First-principles data

When N_O + F near the interface of amorphous HfO2 on amorphous In2O3 (0.6 Å into the a-In2O3 from interface 1) is calculated with HISS (remark: one site in one model; shallow levels aren't counted; the defect moves or rebonds away from this site; a more oxidized form may be more stable; its depth differs with its charge), the equilibrium trap charge state with E_F at E_v of a-In2O3 is 4 e and the defect charge state with the Fermi level at the conduction band edge of amorphous In2O3 is -1 e.